{"formula": "MnCr2HfS6", "sg": "R3", "xc": "r2SCAN meta-GGA", "magnetic moment per atom [μB per atom]": 0.1}
{"formula": "CsGdMgS3", "sg": "Cmcm", "xc": "r2SCAN+rVV10", "magnetic moment per atom [μB per atom]": 0.0}
{"formula": "Li4GaIrO6", "sg": "C2", "xc": "r2SCAN meta-GGA", "magnetic moment per atom [μB per atom]": 0.0}
{"formula": "orthorhombic Cl1 Co1 S1", "sg": "Pmmn", "xc": "r2SCAN+rVV10", "magnetic moment per atom [μB per atom]": 0.0}